## adsorption system of HCOOH on hydroxylated HfO2(-111) (monoclinic phase), 2.3 terminal and 2.3 bridging OH nm^-2, coverage 0.76 per nm², reacted: split into CHO2 (on Hf) and H (on O), 1 O-H bond opened
r²SCAN+rVV10 results
remark: not checked against measurements; other products may be lower
ΔE_ads, reactive, from the gas phase (exothermic < 0): -2.49 eV

## bare WC(0001), ending in W, MoCl5 adsorbed on a full inhibitor layer of aniline (bound by aniline → C6H6N* + ½ H2; 3.4 per nm²), 0.88 nm² cell
transition-state theory on r²SCAN+rVV10 results
remark: not checked against measurements; each molecule is taken to wait as the bound ion; the adsorbed precursor is ionized, so this holds only at about one per cell; with estimated vibrations
Arrhenius desorption activation energy of the intact molecule at 400 °C: 2.37 eV
log10 of the desorption prefactor of the molecularly adsorbed species in s⁻¹ at 400 °C: 16.8
log10 of the rate coefficient for molecular desorption in s⁻¹ at 250 °C: -6.0
log10 of the rate coefficient for molecular desorption in s⁻¹ at 400 °C: -0.9
log10 of the rate coefficient for molecular desorption in s⁻¹ at 550 °C: 2.3

## reaction NH3* + Cl* → NH2* + HCl* on Mo/Si-terminated tetragonal MoSi2(110)
harmonic transition-state theory on rev-vdW-DF2 results
remark: this method missed its lab check on barriers
log10 k_fwd (s⁻¹ per site, unit coverages) at 200 °C: -3.0
log10 k_fwd (s⁻¹ per site, unit coverages) at 300 °C: -0.5
log10 k_fwd (s⁻¹ per site, unit coverages) at 400 °C: 1.3
log₁₀(k_−1/s⁻¹), reverse step, per site with θ = 1 for each reacting adsorbate, T = 300 °C: 10.1

## gallium zinc oxide (amorphous, 1 Ga per 1 Zn), Ga atom (bonded to 5 O; 3.78 Å from the defect) at an O vacancy (charge +2; the missing O was bonded to 1 Ga and 3 Zn; nearest metals Ga at 2.5 Å, Zn at 2.6 Å, Zn at 2.7 Å, Zn at 2.8 Å and Ga at 3.6 Å)
r²SCAN results
remark: not checked against measurements; a learned potential made the glass; includes a lasting rearrangement of the glass; without the cell's charged background, about 0.2 eV higher per unit of positive charge; with the core hole its sign may differ
initial-state Ga 1s core-level shift (CLS) from the mean Ga binding energy in the defect-free film: -0.50 eV
Ga 1s binding energy shift in the initial-state approximation, relative to the same atom without the defect: -0.54 eV

## rhombohedral indium gallium zinc oxide (ZnInGaO4) (R3m), Re atom occupying an In lattice site
DD-RSH-CAM results
Re–O nearest-neighbour bond length for charge +1: 2.04 Å
distance of the Re atom from the lattice site, charge +1: 0.00 Å

## the aqueous cleavage of the In-O bond of In(OH)2(H2O)-OSn(OH)3 (a cluster model of an oxide of In, Ga, Zn or Sn, such as IGZO or ITO) by H2O2 (keeping its O-O bond), 3 further explicit waters, etchant at 1 mol/L, a path on which the metal first binds the new group
ωB97M-V/SMD//B3LYP-D4 results
remark: this method missed its lab check; includes the metal's uptake of water; the metal may hold too few waters; forms with a further bridge, which can be much lower, were left out
relative free energy of the product complex (PC) at 25 °C, with the sum of the isolated reactants set to zero: -45.6 kJ mol⁻¹

## tetragonal (P42/nmc) HfO2 with Si on 6.25% of the cation sites, clamped to the polar phase's (111) plane at 0% biaxial strain, in its own lowest orientation, one quasi-random Hf30Si2O64 cell
PBEsol results
remark: not checked against measurements; the tetragonal cell is distorted, and is tetragonal only on average
smallest pseudocubic lattice constant: 5.049 Å
intermediate pseudocubic lattice parameter: 5.068 Å
maximum pseudocubic lattice parameter: 5.206 Å

## amorphous InGaZnO_x (In/Ga/Zn molar ratio 4/2/3), O atom (bonded to 2 In and 2 Zn at 2.02 to 2.21 Å), undefected host, quenched structure no. 3
LAK on r²SCAN geometries results
remark: such values missed their lab check; a learned potential made the glass
¹⁷O quadrupolar coupling constant C_Q: 1.45 MHz

## AlMe2Cl adsorbed on bare Si0.5Ge0.5(100), with buckled dimers (p(2×2)), intact molecule, surface coverage 0.82 nm^-2
RPA+rSE@PBEsol//r²SCAN+rVV10 results
remark: not checked against measurements; one random arrangement of the alloy; counts from the monomer, though the vapour can be largely dimers; at best metastable, as a reacted form is lower in r2SCAN+rVV10
adsorbate binding energy E_b (more negative = stronger binding): -1.80 eV

## unsaturated bond on a Si atom bonded to three C atoms, close to the interface of Al2O3 on 4H-SiC(0001), 0.8 Å into the 4H-SiC from interface 1, the Si face, (0001), of 4H-SiC against Al2O3, total charge +1, reaction: Si-H + H in a bond of the channel → bare Si + H2
r²SCAN results
remark: one path at one site in one model; an end point may not be fully relaxed; more than one step, with one saddle converged; the path dips below its end; the same calculation in HSE06 missed its lab check
reverse barrier: 0.50 eV

## the reaction W(CH3)4* → W(CH3)3* + CH3* on W(110)
harmonic transition-state theory on optB88-vdW//rev-vdW-DF2 results
remark: the same calculation in rev-vdW-DF2 missed its lab check on barriers
log10 k_f(200 °C) in s⁻¹: 12.5
log10 k_f(300 °C) in s⁻¹: 12.5
log10 k_f(400 °C) in s⁻¹: 12.6
log₁₀(k_−1/s⁻¹), reverse step, per site with θ = 1 for each reacting adsorbate, T = 300 °C: 6.4

## TiO2(101) (anatase, initially bare) after HBr adsorption to a surface coverage of 3.4 per square nanometer, surface unit cell of 1.16 nm²
r²SCAN+rVV10 results
highest occupied state of the slab's upper half relative to the vacuum level: -7.48 eV
conduction band minimum of the slab's upper half relative to vacuum: -5.72 eV

## molecule of O2 occupying an interstice in an amorphous oxide of In and Zn in the atomic ratio 5:1, at a site beside a void where it rests at charge 0 as a triplet O2 molecule, with O bonded to In at 2.37 Å, In at 2.44 Å, and O bonded to no metal, Fermi level at the conduction band minimum, against O2 gas
HSE06 results
remark: a learned potential made the glass; not checked against measurements, and a related check on crystals missed; without dispersion; one site in one model
defect formation energy E^f[X^q] for q = 0: 1.18 eV
defect formation energy E^f[X^q] for q = -2: 1.12 eV

## wurtzite gallium(III) nitride (P6_3mc), As-As pair (As_N–As_N), lowest-energy configuration for each charge state
HSE06 results
remark: not checked against measurements
change in defect formation energy at -1.5% volumetric strain under hydrostatic deformation, charge state +1, Fermi level at the VBM: 628 meV
change in defect formation energy at +1.5% volumetric strain under hydrostatic deformation, charge state +1, Fermi level at the VBM: -612 meV
E_form(ε_biax = -2%) − E_form(ε_biax = 0), (001) plane, q = +1, E_F = E_V: 1148 meV
E_form(ε_biax = +2%) − E_form(ε_biax = 0), (001) plane, q = +1, E_F = E_V: -981 meV
change in defect formation energy at -1% strain under uniaxial stress along [100] for charge state +1, most favorable orientation, Fermi level at the VBM: 138 meV
change in defect formation energy at +1% strain under uniaxial stress along [100] for charge state +1, most favorable orientation, Fermi level at the VBM: -202 meV

## gas-phase negative ion formation via e⁻ + MoHF3 → MoF3 + H⁻
ωB97M-V//ωB97X-D3(BJ) results
remark: not checked against measurements
thermochemical reaction threshold ΔE(0 K): 1.67 eV

## Al(CH3CH(CH3)O)Cl* dissociation to AlCl* + CH3CH(CH3)O* on γ-TiAl(110) (Al-terminated)
rev-vdW-DF2 results
remark: this method puts whole depositions too far uphill
reaction energy E_rxn, non-interacting separate adsorbates: 0.37 eV